Calculated properties

At the HISS level, the ordered AlP$_{0.5}$As$_{0.5}$ (110) surface in I$\bar{4}$2d (slab thickness = 9.8 Å) (remark: doubtful: it includes the strain energy of another functional's geometry) shows a specific surface energy of 0.99 J m-2. According to r2SCAN, the Pt$_{2}$Cu (100) surface in Cmcm (slab thickness = 3.8 Å) has a specific surface energy of 2.00 J m-2. According to r2SCAN, the (010) surface of Ag7Cu3 in Amm2 (6.0 Å film) has a specific surface energy of 1.12 J m-2. According to SevenNet-0 (machine-learned potential), the Ti$_{3}$WRu$_{4}$ (11$\bar{2}$0) surface in R$\bar{3}$m (slab thickness = 8.6 Å) has a specific surface energy of 1.59 J m-2. At the PBEsol level, the ordered Mg$_{0.25}$Cd$_{0.75}$S$_{0.25}$Te$_{0.75}$ (11$\bar{2}$0) surface in P3m1 (slab thickness = 6.7 Å) shows a specific surface energy of 0.27 J m-2. According to HSE06, the BaMg$_{2}$Ag$_{2}$Ga$_{2}$ (10$\bar{1}$1) surface in R$\bar{3}$m (slab thickness = 7.8 Å) (remark: doubtful: it includes the strain energy of another functional's geometry) has a specific surface energy of 0.90 J m-2. At the LDA level, the Zr$_{2}$N$_{2}$Te (11$\bar{2}$0) surface in P6$_{3}$/mmc (slab thickness = 5.5 Å) (remark: doubtful: it includes the strain energy of another functional's geometry) shows a specific surface energy of 1.45 J m-2. At the r2SCAN level, the Zn$_{3}$Se$_{2}$Te (010) surface in Cc (slab thickness = 12.3 Å) shows a specific surface energy of 0.35 J m-2. According to r2SCAN, the MgSnSi$_{2}$O$_{6}$ (001) surface in C2/c (slab thickness = 5.1 Å) has a specific surface energy of 0.70 J m-2. According to r2SCAN, the Ba$_{2}$ThCu$_{2}$Se$_{5}$ (010) surface in C2/m (slab thickness = 4.2 Å) has a specific surface energy of 0.53 J m-2. According to optPBE-vdW, the (010) surface of Ti2N2S in Cmc21 (8.9 Å film) (remark: doubtful: it includes the strain energy of another functional's geometry) has a specific surface energy of 1.30 J m-2. According to r2SCAN+SOC, the Mg$_{2}$IrSi$_{2}$ (100) surface in P4/mbm (slab thickness = 15.5 Å) has a specific surface energy of 1.75 J m-2. According to HSE06, the ordered SnAs$_{0.8}$P$_{0.2}$ (100) surface in I4/mmm (slab thickness = 8.0 Å) (remark: doubtful: it includes the strain energy of another functional's geometry) has a specific surface energy of 0.43 J m-2. According to PBEsol, the Ga$_{2}$GeBi (110) surface in I$\bar{4}$2d (slab thickness = 10.6 Å) has a specific surface energy of 0.53 J m-2. At the HSE06 level, the (11-20) surface of SnHgS2 in P-3m1 (10.9 Å film) (remark: doubtful: it includes the strain energy of another functional's geometry) shows a specific surface energy of 0.32 J m-2. At the PET-OMAD-S (machine-learned potential) level, the CaPt$_{2}$GeSi (100) surface in P4/nmm (slab thickness = 6.4 Å) shows a specific surface energy of 0.98 J m-2.